Within PBEsol, monoclinic KCrAs2O7 (C2, monoclinic) (biaxially strained by -4.5% in the (001) plane) is found to have a magnetic moment of 0.27 μB/atom.